Calculated properties

With PBE, we obtain for ZrTi2PtSi4 (Pm) a length of lattice vector a of 5.275 Å, a b of 3.740 Å, a c of 6.389 Å, a crystallographic density D_x of 6.567 g/cc, a ⟨d_NN⟩ of 2.578 Å and a cell angle beta (conventional cell) of 97.40 °.
Calculations on PbZnBiBr (No. 187) with LDA yield a near-Fermi-level density of states (DOS, window half-width ≈ 0.2 eV) of 0.289 states/eV per atom.
Calculations on ordered Mg₀.₄Cd₀.₂Zn₀.₄O (No. 160) (+0.75% biaxial strain in the (10-10) plane) with PBE yield a c of 41.63 Å, a crystallographic density D_x of 4.660 g/cc, a ⟨d_NN⟩ of 2.014 Å, a min. Cd–1NN distance of 2.179 Å, a maximum distance from Cd to its first-shell neighbors of 2.245 Å and a strain component in the direction normal to (101̄0) of -0.754 %.
Calculations on B2NP (P-6m2) with rVV10 (remark: doubtful) yield an isotropic shear modulus μ (Hill approximation) of 38.12 GPa, a VRH-averaged elastic modulus E of 99.76 GPa, an elastic tensor component C11 of 407.3 GPa, an elastic tensor component C12 of 226.3 GPa, an elastic tensor component C13 of -0.02 GPa and an elastic tensor component C33 of 32.13 GPa.
Calculations on TiLi₂Al (No. 225) with MACE-MPA-0 (machine-learned potential) (remark: without LO-TO splitting) yield a highest optical phonon frequency at Γ of 435 1/cm.
With PBEsol, we obtain for LaRe₃Si₂ (No. 191) (+2% biaxial strain in the (0001) plane) (remark: doubtful: the k-mesh, or the interpolation on it, may be too coarse) a near-Fermi-level density of states (DOS, window half-width ≈ 0.2 eV) of 0.862 states/eV per atom.
Calculations on TiTaAl₂ (No. 47) with SevenNet-l3i5 (machine-learned potential) yield a V/N of 16.5 Å³/atom.
Calculations on IrCoNi₂Si₄ (No. 6) with BLYP yield a near-Fermi-level density of states (DOS, window half-width ≈ 0.2 eV) of 0.351 states/eV per atom.